DFT results

crystal; symmetry; system; method; remark; result
L21 MnCu2Al; -; Si-on-Al substitution (Si_Al), doped with 25% silicon; HSE12s; doubtful: the k-mesh, or the interpolation on it, may be too coarse; "average DOS within approximately ±0.4 eV of the Fermi level 0.262 states/eV per atom; spin polarisation of the electronic states near the Fermi level -13.55 %"
orthorhombic Ti2VGe6; C222; (001) surface plane, film thickness 13.4 Å; PET-OMat-S (machine-learned potential); -; surface energy per unit area 1.22 J m-2